Compound & Symmetry & System & Theory & Remark & Result \\
\hline
MgCu4In & F-43m & - & r2SCAN meta-GGA & - & plasma energy 6.9 eV; root mean square Fermi speed 0.77 ×10⁶ m/s; states of both spins at Fermi level 0.44 per eV per atom; electron phonon coupling lambda 0.37; transport electron phonon coupling 0.37; phonon energy below which half of the transport coupling lies 13 meV \\
SrLaAsS & R3m & - & r2SCAN meta-GGA & - & refractive indices for light polarised (across c) 2.839; refractive indices for light polarised (along c) 2.602 \\
rhombohedral As₂TeSe₂ & R3m, rhombohedral & - & r²SCAN and r²SCAN+rVV10 & signs depend on the cell's orientation & electrons' part of the Pockels coefficient (r51) -1.25 pm/V; electrons' part of the Pockels coefficient (r33) -3.52 pm/V; electrons' part of the Pockels coefficient (r22) -1.08 pm/V; electrons' part of the Pockels coefficient (r13) -0.59 pm/V \\
monoclinic Al₃AsSe₃ & Cm, monoclinic & at T = 300 K & r²SCAN+rVV10 & - & median speed (heat carriers along the best direction) 1.7 km/s; median lifetime (heat carriers along the best direction) 21 ps \\
tetragonal Ti₂Pt₂AlSb & I4̄2d, tetragonal & at T = 600 K & r2SCAN meta-GGA & - & lattice thermal conductivity within one 100 nm grain (a) 4.2 W/(m K); lattice thermal conductivity within one 100 nm grain (b) 4.2 W/(m K); lattice thermal conductivity within one 100 nm grain (c) 3.9 W/(m K) \\
KScO2 & R-3m & holes & HSE06+SOC & - & Seebeck coefficient at 300 K (doping 1e+18 per cm³) 650 μV/K; Seebeck coefficient at 300 K (doping 1e+19 per cm³) 453 μV/K; Seebeck coefficient at 300 K (doping 1e+20 per cm³) 268 μV/K; Seebeck coefficient at 300 K (doping 1e+21 per cm³) 127 μV/K \\
ilmenite-type ZnGeO3 & R-3 & holes & PBEsol on HSE06 bands & The mobility isn't shown to be converged with the carriers' mesh of wavevectors; At their thermal speed the carriers would travel less than 0.5 nm between collisions, so transport in bands, which the calculation assumes, doesn't hold & effective density of states at 300 K 88 ×10¹⁹ per cm³; modelled Seebeck coefficient at 1e18 per cm3 at 300 K 730 μV/K; modelled highest power factor at 300 K 11 μW/(cm K²); electronic permittivity 3.90; static permittivity 15.1; highest phonon energy 88 meV \\
orthorhombic Ca₅Sn₂P₆ & Pbam, orthorhombic & at T = 300 K & r2SCAN meta-GGA & - & cubic forces at classical thermal displacements percent of harmonic 19; four phonon percent of heat carrying phonons scattering 6; tunnelling percent of conductivity 11 \\
NaGa(NH2)4 & P21/c & - & r²SCAN and r²SCAN+rVV10 & has imaginary modes & electronic permittivity 2.55; refractive index 1.60; birefringence 0.032; reflectance below the gap 0.053; electronic polarisability 10.9 Å³ per formula unit; highest polar longitudinal frequency 3555 cm-1 \\
CaPdBN & P4/nmm & electrons & HSE06+SOC & - & highest power factor over relaxation time (300 K) 20 ×10¹⁰ W/(m K² s); highest power factor over relaxation time (600 K) 64 ×10¹⁰ W/(m K² s); highest power factor over relaxation time (900 K) 110 ×10¹⁰ W/(m K² s) \\
monoclinic Mg₂Sn₂AsP₃ & C2, monoclinic & at T = 300 K & r²SCAN+rVV10 & - & frequency below which heat is carried (50%) 41 cm-1; frequency below which heat is carried (90%) 92 cm-1 \\
trigonal Mn₂Ga₂Se₅ & P3̄m1, trigonal & at T = 600 K & r²SCAN+rVV10 & - & cubic forces at classical thermal displacements percent of harmonic 30; four phonon percent of heat carrying phonons scattering 17; tunnelling percent of conductivity 13 \\
hexagonal SrGaSbO & P6₃mc, hexagonal & at T = 300 K & r2SCAN meta-GGA & - & median speed (heat carriers along the worst direction) 1.4 km/s; median lifetime (heat carriers along the worst direction) 16 ps \\
LiNbO3-type magnesium metastannate & - & - & r2SCAN meta-GGA & - & strongest infrared line 433 cm-1; strongest infrared line's intensity 688 km/mol; total infrared intensity 3421 km/mol; highest polar longitudinal frequency 728 cm-1 \\
monoclinic Sr₂Ag(PO₄)₂ & C2/m, monoclinic & - & r²SCAN and HSE06 & - & highest polar longitudinal frequency 1141 cm-1 \\
monoclinic tin(II) oxalate & C2/c, monoclinic & valence-band holes & HSE06+SOC & - & Seebeck coefficient at 300 K (doping 1e+18 per cm³) 756 μV/K; Seebeck coefficient at 300 K (doping 1e+19 per cm³) 557 μV/K; Seebeck coefficient at 300 K (doping 1e+20 per cm³) 359 μV/K; Seebeck coefficient at 300 K (doping 1e+21 per cm³) 162 μV/K \\